VCrSe2 in No. 12, +2.4% uniaxial strain along [010] | PBE | magnetic moment: 0.00 μB/atom
ordered AlP0.5As0.5 in No. 8, on the lattice of Ga2PAs | PBE+D4 | calculated energy gap: 1.50 eV